Simulation summary

crystal; symmetry; case; functional; result
aluminum niobium iridium telluride AlNb2Ir2Te7; Pmn2_1, orthorhombic; NSP calculation; r2SCAN+rVV10; energy of formation -0.46 eV/atom
Li7CdMn6S7Br7; P3, trigonal; -; r2SCANh; volume 23.6 Å³/atom
Au2Ga2SiO4; P-3m1, trigonal; -; DFT-r2SCAN; "density 9.01 g/cm³; energy above competing phases 329 meV/atom; cohesive energy 4.66 eV/atom; states at Fermi level 0.10 per eV per atom"
BCN; P2/m, monoclinic; -; r2SCAN, quasi-harmonic to first order; "mean linear thermal expansion at 300 K by r2SCAN 1.6 10⁻⁶/K; mean linear thermal expansion from 300 to 1000 K by r2SCAN 3.8 10⁻⁶/K; mean Grüneisen parameter at 300 K by r2SCAN 0.80; thermal pressure coefficient at 300 K by r2SCAN 1.88 MPa/K"
magnesium rhodium oxide Mg3RhO6; Ia-3, cubic; -; DFT-r2SCAN; bulk modulus 147 GPa
L12 PdAu3; Pm-3m; -; DFT-r2SCAN; "density 17.21 g/cm³; energy above competing phases 7 meV/atom; cohesive energy 3.68 eV/atom; states at Fermi level 0.32 per eV per atom"
barium silver manganese oxide BaAg2MnO6; P-1, triclinic; -; DFT-r2SCAN; calculated band gap 0.56 eV
niobium silicide Nb6Si; C2/m, monoclinic; -; DFT-r2SCAN; "density 7.92 g/cm³; energy above competing phases 38 meV/atom; cohesive energy 6.42 eV/atom; states at Fermi level 0.85 per eV per atom"
Mg2Cr3MoTe8; R-3m; -; DFT-HSE06; calculated band gap 0.68 eV
niobium chromium carbide NbCrC2; R-3m, rhombohedral; -; DFT-r2SCAN; net moment 0.00 μB/atom
Cu2MgGeSe4; I-4, tetragonal; -; DFT-HSE06; calculated least direct gap 1.30 eV
iron oxide Fe11O16; Cc, monoclinic; element: Fe; PBEsol+U+V (U and V by linear response); largest moment of an atom by PBEsol+U+V 3.90 μB
BiSnGeO5; C2/c; -; DFT-r2SCAN; volume 14.5 Å³/atom
Zr2Ir3Pt3 intermetallic; P4mm, tetragonal; -; DFT-r2SCAN; "density 17.62 g/cm³; energy above competing phases -7 meV/atom; cohesive energy 7.19 eV/atom; states at Fermi level 0.35 per eV per atom"
tungsten zinc arsenide WZn3As4; P-1, triclinic; -; r2SCAN+rVV10; volume 18.4 Å³/atom
barium hafnium tungsten oxide BaHfWO6; P-1, triclinic; -; DFT-r2SCAN; energy of formation -3.13 eV/atom
palladium tin oxide Pd3SnO5; C2/c, monoclinic; NSP calculation; r2SCAN+rVV10; "density 7.69 g/cm³; cohesive energy 4.30 eV/atom"
copper zinc iron oxide CuZn2FeO4; P-3m1, trigonal; -; DFT-r2SCAN; "gain of a spin spiral over the lowest collinear order 2.1 meV per magnetic atom; twist of the spin spiral 765 ° per nm; period of the spin spiral 5 Å; angle from collinear of the spiral's nearest spins that turn 60 °"
SnGeSiS6; P-1, triclinic; -; r2SCAN+rVV10; volume 23.1 Å³/atom
NbVS3; P-3c1; -; r2SCAN+rVV10; "energy above competing phases 11 meV/atom; states at Fermi level 0.02 per eV per atom"
yttrium gallium oxide YGa3O6; Pbca, orthorhombic; -; DFT-r2SCAN; volume 12.0 Å³/atom
C3Sb5As; P-3, trigonal; -; r2SCAN+rVV10; energy of formation 0.01 eV/atom
CuMgMnPtSe4; P3m1, trigonal; -; r2SCAN+rVV10; "largest atomic moment 4.40 μB; magnetisation 0.00 T; size of the spin polarisation at Fermi level 0.00 %; lead of parallel spins over the best other order -159 meV per magnetic atom"
Mo2Si2O7; P2_1/c, monoclinic; -; r2SCAN+U; energy of formation -2.56 eV/atom